rev-vdW-DF2 with HSE06 band edges run on 2H-WS2 in P63/mmc, interstitial Ag, with the pure elements as reservoirs (remark: a lower state may be missing; not checked against measurements) finished: defect formation energy at mid-gap = 2.22 eV, energetically most favorable charge state, Fermi level halfway between VBM and CBM = 1 e
rev-vdW-DF2 with HSE06 band edges run on zinc telluride, Mo_i defect, using elemental reference phases for the atomic chemical potentials (remark: a lower state may be missing; not checked against measurements) finished: defect formation energy at mid-gap = 4.09 eV, energetically most favorable charge state, Fermi level halfway between VBM and CBM = 1 e
HSE run on indium monophosphide, Sr_In defect, using elemental reference phases for the atomic chemical potentials (remark: not checked against measurements) finished: defect formation energy at mid-gap = 0.41 eV, energetically most favorable charge state, Fermi level halfway between VBM and CBM = -1 e, formation energy at the VBM for charge state +1 = 0.69 eV, formation energy at the VBM for charge state 0 = 0.90 eV, formation energy at the VBM for charge state -1 = 1.12 eV
HSE run on α-diarsenic tritelluride in C2/m, No. 12, H_Te defect, 4i lattice site bonded to 3 As, mean bond length 2.80 Å, formation energies referenced to the elements in their standard phases (remark: a lower state may be missing; not checked against measurements) finished: defect formation energy at mid-gap = 0.55 eV, energetically most favorable charge state, Fermi level halfway between VBM and CBM = 1 e, formation energy at the VBM for charge state +1 = 0.17 eV, formation energy at the VBM for charge state -1 = 1.49 eV
r2SCAN with HSE06 band edges run on wurtzite ZnO in P63mc, interstitial N, with the pure elements as reservoirs (remark: a lower state may be missing; not checked against measurements) finished: defect formation energy at mid-gap = 3.58 eV, energetically most favorable charge state, Fermi level halfway between VBM and CBM = 1 e
rev-vdW-DF2 with HSE06 band edges run on α-GeTe in R3m, S on Te's site, with the pure elements as reservoirs (remark: not checked against measurements) finished: defect formation energy at mid-gap = -0.22 eV, energetically most favorable charge state, Fermi level halfway between VBM and CBM = 0.00 e
r2SCAN with HSE06 band edges run on diamond (carbon), Sb_C defect, using elemental reference phases for the atomic chemical potentials (remark: not converged with the cell's size; not checked against measurements) finished: defect formation energy at mid-gap = 14.92 eV, energetically most favorable charge state, Fermi level halfway between VBM and CBM = 1 e
rev-vdW-DF2 with HSE06 band edges run on Al7BN8 in Cm, interstitial O, an ordered alloy, with the pure elements as reservoirs (remark: a lower state may be missing; the guest may have taken a host atom's site; not checked against measurements) finished: defect formation energy at mid-gap = -1.32 eV, energetically most favorable charge state, Fermi level halfway between VBM and CBM = 0.00 e
r2SCAN+rVV10 with HSE06 band edges run on indium monoarsenide, Pb_In defect, using elemental reference phases for the atomic chemical potentials (remark: not checked against measurements) finished: defect formation energy at mid-gap = 0.84 eV, energetically most favorable charge state, Fermi level halfway between VBM and CBM = 1 e
rev-vdW-DF2 with HSE06 band edges run on aluminium nitride, Li_Al defect, using elemental reference phases for the atomic chemical potentials (remark: not checked against measurements) finished: defect formation energy at mid-gap = 3.65 eV, energetically most favorable charge state, Fermi level halfway between VBM and CBM = -2 e
rev-vdW-DF2 with HSE06 band edges run on anatase titanium(IV) oxide in I41/amd, No. 141, C_O defect, using elemental reference phases for the atomic chemical potentials (remark: an unsure finite-size correction; not checked against measurements) finished: defect formation energy at mid-gap = 0.11 eV, energetically most favorable charge state, Fermi level halfway between VBM and CBM = 6 e
HSE run on gallium monoarsenide, Pt_i defect, using elemental reference phases for the atomic chemical potentials (remark: a lower state may be missing; a hybrid suits this metal reservoir poorly; not checked against measurements) finished: defect formation energy at mid-gap = 1.62 eV, energetically most favorable charge state, Fermi level halfway between VBM and CBM = 0.00 e, formation energy at the VBM for charge state +2 = 1.46 eV, formation energy at the VBM for charge state +1 = 1.47 eV, formation energy at the VBM for charge state 0 = 1.62 eV
r2SCAN with HSE06 band edges run on tetragonal zirconium(IV) oxide, Ga_Zr defect, using elemental reference phases for the atomic chemical potentials (remark: not checked against measurements) finished: defect formation energy at mid-gap = 5.75 eV, energetically most favorable charge state, Fermi level halfway between VBM and CBM = -1 e
HSE run on zinc monoselenide, Sn_Zn defect, using elemental reference phases for the atomic chemical potentials (remark: not checked against measurements) finished: defect formation energy at mid-gap = 2.26 eV, energetically most favorable charge state, Fermi level halfway between VBM and CBM = 2 e, formation energy at the VBM for charge state +2 = -0.16 eV, formation energy at the VBM for charge state +1 = 1.06 eV, formation energy at the VBM for charge state 0 = 2.57 eV
HSE run on cubic SrTiO3 in Pm-3m, Si on Ti's site, with the pure elements as reservoirs (remark: a hybrid suits this metal reservoir poorly; not checked against measurements) finished: defect formation energy at mid-gap = 2.24 eV, energetically most favorable charge state, Fermi level halfway between VBM and CBM = 0.00 e, formation energy at the VBM for charge state +2 = 0.76 eV, formation energy at the VBM for charge state 0 = 2.24 eV
r2SCAN with HSE06 band edges run on argutite (germanium(IV) oxide), Na_i defect, using elemental reference phases for the atomic chemical potentials (remark: a lower state may be missing; not checked against measurements) finished: defect formation energy at mid-gap = 1.29 eV, energetically most favorable charge state, Fermi level halfway between VBM and CBM = 1 e